Q: What does DD-RSH-CAM give for a Cd substitutional on Ga in ZnInGaO4 (space group R3m, rhombohedral)?
A: The r_min(Cd–O), charge state q = +1 is 2.04 Å, the off-center displacement of Cd (charge state +1) is 0.51 Å, the r_min(Cd–O), charge state q = 0 is 2.10 Å, the off-center displacement of Cd (charge state 0) is 0.08 Å, the r_min(Cd–O), charge state q = -1 is 2.15 Å and the off-center displacement of Cd (charge state -1) is 0.04 Å.

Task: estimate the r²SCAN result for a Zn atom (bonded to 4 O; 3.19 Å from the defect) at interstitial H (charge +1; as a hydroxyl; nearest metals Zn at 2.3 Å, Zn at 2.5 Å, In at 2.6 Å, Zn at 2.9 Å and In at 2.9 Å) in amorphous In-Zn oxide (In:Zn = 1:1) (remark: not checked against measurements; a learned potential made the glass; without the cell's charged background, about 0.2 eV higher per unit of positive charge; with the core hole its sign may differ).
Answer: initial-state Zn 1s core-level binding energy shift relative to the Zn average in the defect-free film -0.07 eV and initial-state zinc 1s core-electron binding energy minus that of the same atom without the defect 0.03 eV